First-principles data

Compound; Symmetry; Case; Functional; Remark; Result
molybdenum (Mo); Im-3m; free-standing 0.46 nm thick (111) film, 5-layer slab at 300 K, current in the [1-21] direction; PBEsol + non-self-consistent spin-orbit coupling on rescaled r2SCAN geometries; "not checked against measurements; very sensitive to the Fermi level"; "ballistic conductance per unit width for a Fermi level shift of -0.2 eV 4.27 G₀/nm; ballistic conductance per unit width for a Fermi level shift of -0.1 eV 4.97 G₀/nm; ballistic conductance per unit width for a Fermi level shift of +0.1 eV 0.935 G₀/nm; ballistic conductance per unit width for a Fermi level shift of +0.2 eV 1.21 G₀/nm"
iridium (Ir); Fm-3m; free-standing 0.77 nm thick (100) film, thickness: 4 atomic layers, top-side adsorbate: ordered O at 6.7 atoms/nm², temperature: 300 K, transport direction: [001]; PBEsol + non-self-consistent spin-orbit coupling on rescaled r2SCAN geometries; not checked against measurements; "ballistic conductance per unit width for a Fermi level shift of -0.2 eV 13.3 G₀/nm; ballistic conductance per unit width for a Fermi level shift of -0.1 eV 12.4 G₀/nm; ballistic conductance per unit width for a Fermi level shift of +0.1 eV 12.5 G₀/nm; ballistic conductance per unit width for a Fermi level shift of +0.2 eV 11.9 G₀/nm"
NiSi; Pnma; free-standing 0.56 nm thick (001) film, 8 atomic layers, both faces Si-terminated and cut 0.59 Å above the next Ni layer, 300 K, current along [010]; PBEsol on rescaled r2SCAN geometries; "not checked against measurements; a slightly lower magnetic state may exist"; "ballistic conductance normalised to width 6.65 G₀/nm; area-normalized ballistic conductance 0.927 ×10¹⁵ S/m²; ballistic conductance per unit area normalised by its bulk value 1.61; electrical conductivity normalized to the bulk value for the same constant relaxation time 1.37"
copper (Cu); Fm-3m; free-standing 2.27 nm thick (111) film, 11-layer slab at 300 K, current in the [1-21] direction; RPBE on rescaled r2SCAN geometries; not checked against measurements; "ballistic conductance per unit width for a Fermi level shift of -0.2 eV 30.7 G₀/nm; ballistic conductance per unit width for a Fermi level shift of -0.1 eV 31.0 G₀/nm; ballistic conductance per unit width for a Fermi level shift of +0.1 eV 31.8 G₀/nm; ballistic conductance per unit width for a Fermi level shift of +0.2 eV 31.6 G₀/nm"
ruthenium monoaluminide (RuAl); Pm-3m; free-standing 0.42 nm thick (110) film, 2-layer slab at 300 K, current in the [001] direction; PBEsol + non-self-consistent spin-orbit coupling on rescaled r2SCAN geometries; not checked against measurements; "ballistic conductance normalised to width 5.05 G₀/nm; area-normalized ballistic conductance 0.930 ×10¹⁵ S/m²; ballistic conductance per unit area normalised by its bulk value 0.735; electrical conductivity normalized to the bulk value for the same constant relaxation time 0.495"
moly disilicide (MoSi2); I4/mmm; free-standing 1.78 nm thick (101) film, 18 atomic planes, Si termination top and bottom, bulk-truncated d12(Si–Mo) = 0.99 Å, 300 K, I ∥ [010]; PBEsol + non-self-consistent spin-orbit coupling on rescaled r2SCAN geometries; not checked against measurements; "ballistic conductance normalised to width 8.13 G₀/nm; area-normalized ballistic conductance 0.355 ×10¹⁵ S/m²; ballistic conductance per unit area normalised by its bulk value 3.03; electrical conductivity normalized to the bulk value for the same constant relaxation time 2.07"
elemental rhodium (Rh); Fm-3m; free-standing 2.29 nm thick (110) film, 17-layer slab at 300 K, current in the [1-10] direction; DFT (r2SCAN); "not checked against measurements; magnetic here, unlike the bulk, perhaps spuriously; functionals differ widely on its moments"; "ballistic conductance per unit width for a Fermi level shift of -0.2 eV 50.5 G₀/nm; ballistic conductance per unit width for a Fermi level shift of -0.1 eV 50.9 G₀/nm; ballistic conductance per unit width for a Fermi level shift of +0.1 eV 52.4 G₀/nm; ballistic conductance per unit width for a Fermi level shift of +0.2 eV 51.7 G₀/nm"
NiAl; Pm-3m; free-standing 1.21 nm thick (110) film, 6 atomic layers, with 8.6 F atoms/nm² adsorbed in an ordered layer on the top face, 300 K, current along [1-10]; PBEsol on rescaled r2SCAN geometries; not checked against measurements; "ballistic conductance per unit width for a Fermi level shift of -0.2 eV 13.3 G₀/nm; ballistic conductance per unit width for a Fermi level shift of -0.1 eV 14.7 G₀/nm; ballistic conductance per unit width for a Fermi level shift of +0.1 eV 13.0 G₀/nm; ballistic conductance per unit width for a Fermi level shift of +0.2 eV 11.5 G₀/nm"